- ordered HgSe0.25Te0.25S0.5 [Pmm2]: PBEsol avg. distance from S to its 4 NNs 2.578 Å
- (0001) alpha-quartz SiO2 surface [P3_221], t_film = 5.5 Å: HSE06@PBE electron affinity (EA) 4.21 eV [observed: SiO2 (amorphous): electron affinity = 0.9 eV (300 K, approximate)]
- W2Si3C5 [P3m1], carbon-site nitrogen (N_C) (site 5 of 5), doped with 20% nitrogen: LDA DOS within ~0.4 eV of EF 0.402 states/eV per atom
- ordered Sc0.5Ga0.375Al0.125N [Cm]: r²SCAN+rVV10 (remark: doubtful: it includes the strain energy of another functional's geometry) formation energy -1.40 eV per atom